First-principles data

Within r2SCAN+rVV10, a single Pt atom adsorbed at an A-type, square-microfaceted step of Co(0001) (remark: this method missed its lab check on metal adatoms) is found to have an adsorption energy at the step's foot, from the free atom (negative if bound) of -6.477 eV.

An F atom (in CF; bonded to C) of reacted CF2 (split into CF (on Al and O) and F (on Al)) on amorphous Al$_{2}$O$_{3}$ bearing 7.2 fluorine atoms per square nanometer (at a coverage of 0.90/nm²) was studied in HSE06 ΔSCF on r2SCAN+rVV10 geometries (remark: its lab check passed, but had no case like this; one small patch, and a learned potential made the glass; the surface is metastable, as it has a lower form; other products may be lower), where its core-level F 1s binding energy (from the vacuum level of the adsorbate-free surface, calibrated to one measured line) equals 693.95 eV.

SiH$_{3}$Cl* dissociation into SiH$_{2}$Cl* and H* on Si-terminated Mo$_{3}$Si(110) with 17.7 preadsorbed F atoms per nm² (slab cell with a surface area of 1.35 nm²) was studied in rev-vdW-DF2 (remark: the surface itself rearranges; the layer rearranges into a higher form than its reference, and a lower one may exist), where its Si-H distance in the transition state (breaking bond) equals 2.51 Å, its magnitude of the transition state's imaginary frequency (rigid slab) equals 133 cm-1, its net Bader charge on the adsorbate in the transition state equals -0.21 e and its zero-point correction to the forward barrier equals -0.02 eV.

Ge-site Tc (Tc$_{\mathrm{Ge}}$) in rutile GeO$_{2}$ (charge -1, spin 1, about D2h symmetry, nucleus: Ge with 6 O at 1.85 to 1.93 Å, 3.42 Å from the atom with the most spin, mean of 4 alike) was studied in HSE06 (remark: rough, as it's sensitive to the k-mesh; the isotropic part lacks core polarization), where its isotropic ⁷³Ge hyperfine coupling a equals 2.44 MHz and its axial ⁷³Ge hyperfine coupling b (A∥ = a + 2b) equals -0.05 MHz.